Calculated properties

formula & space group & functional & result \\
\hline
ZnIrF6 & R-3 & r²SCAN & density 6.20 g/cm³; formation energy with respect to competing phases -54 meV atom⁻¹; cohesive energy 3.75 eV atom⁻¹ \\
NaLiCdSe₂ & #156 & r2SCANh & formation energy per atom -1.18 eV atom⁻¹ \\